{"formula": "amorphous SiO2 surface with 4.1 OH groups per nm²", "case": "band of the Si-C stretch of CH3 bonded to Si (mixed with the motion of the slab's own bonds; one mode per cell) at the reacting site after the step O-H* + SiMe3Cl → O-SiMe3* + HCl, lateral cell size 1.5 nm²", "xc": "r2SCAN+rVV10", "remark": "such values missed their lab check in r2SCAN+rVV10; one small patch, and a learned potential made the glass; the product may have lower forms; less sure, as it couples to atoms that were held", "harmonic frequency [cm^-1]": 703}
{"formula": "elemental silicon", "case": "nitrogen interstitial (N_i), charge +1, C2v symmetry, local vibrational mode: the highest of 2, mainly a stretch of Si-N", "xc": "RPBE at r2SCAN's lattice", "ω_harm (64-site cell, 1 k-point) [cm^-1]": 846}